Computed values

- F diffusion along the Ir(111)/Ta-terminated WC-type TaN(0001) coincidence interface, near-coincidence 16:13 cell, rotated through 13.9°, TaN layer under 2.7% and 2.7% in-plane strain: r2SCAN (remark: this method missed its lab check; an idealized interface) energy of the substitutional F above the most stable state of F there 1.54 eV, energy of the interstitial F above the most stable state of F there 0.00 eV